CH3I adsorbate on Al/Cu-terminated θ-phase CuAl2(101) by rev-vdW-DF2 => C-H bond length of the adsorbed species 1.09 Å, C-I bond length of the adsorbed species 2.19 Å